DFT results

When Pb4HgTeSe4 in I4/m is calculated with TM, the density of states within about 0.2 eV of the Fermi level is 0.140 states/eV per atom.
We ran LDA (VWN) on InPdSb in No. 69 and found that its density of states within about 0.2 eV of the Fermi level is 0.360 states/eV per atom.
When GaScMg in No. 194 is calculated with r2SCAN, the density of states within about 0.2 eV of the Fermi level is 0.205 states/eV per atom.
We ran r2SCAN+rVV10 on Rh2ZnSi2 in P4/mbm and found that its density of states within about 0.2 eV of the Fermi level is 0.382 states/eV per atom.
We ran AM05 on BiAuPt₆ in No. 225 and found that its density of states within about 0.2 eV of the Fermi level is 0.886 states/eV per atom.
When CaRhSi in P4/nmm is calculated with PBEsol, the density of states within about 0.2 eV of the Fermi level is 0.476 states/eV per atom, the shear modulus (Hill average) is 51.86 GPa, the Young's modulus (Hill average) is 127.1 GPa, the elastic constant C11 is 178.6 GPa, the elastic constant C12 is 71.70 GPa and the elastic constant C13 is 46.21 GPa.
We ran r2SCAN on Rh2CuV in Fm-3m (remark: doubtful: the average over energy may be far from the value at the Fermi level itself, and can even change the other way) and found that its density of states within about 0.2 eV of the Fermi level is 0.361 states/eV per atom.
We ran OFR2 on InAg₅ in No. 123 and found that its density of states within about 0.2 eV of the Fermi level is 0.286 states/eV per atom.
When SnInSb in No. 186 is calculated with HSE06 (remark: doubtful), the density of states within about 0.2 eV of the Fermi level is 0.348 states/eV per atom.
We ran r2SCAN on Ag₄LaSi₂ in No. 139 and found that its density of states within about 0.2 eV of the Fermi level is 0.317 states/eV per atom.
When Lu₂Y₂O in No. 123 is calculated with PBEsol, the density of states within about 0.2 eV of the Fermi level is 1.060 states/eV per atom, the Drude plasma energy (mean over directions) is 3.538 eV, the Drude plasma energy (in the basal plane) is 3.578 eV, the Drude plasma energy (along c) is 3.455 eV, the resistivity times mean free path, ρλ (mean over directions) is 13.05 10⁻¹⁶ Ω m² and the resistivity times mean free path, ρλ (in the basal plane) is 13.15 10⁻¹⁶ Ω m².
We ran HSE06 on MnTa₂Ti in No. 123 and found that its density of states within about 0.2 eV of the Fermi level is 0.639 states/eV per atom, its mean Fermi velocity is 5.001 10⁵ m/s, its shear modulus (Hill average) is 105.5 GPa, its Young's modulus (Hill average) is 268.1 GPa, its elastic constant C11 is 386.2 GPa and its elastic constant C12 is 93.64 GPa.